DFT results

Compound; Symmetry; Case; Method; Remark; Surface energy per unit area [J/m²]
Bi31NiO32Se16; P4mm; (111) surface; r2SCAN; may be polar; 0.48